Computed values

Task: estimate the PBE result for Li2MnOTe (P4/mmm, No. 123).
Answer: magnetic moment per atom 0.00 μB per atom

Task: estimate the r2SCAN+U result for Co2O(PO4) (P-1, No. 2).
Answer: magnetic moment per atom 0.12 μB per atom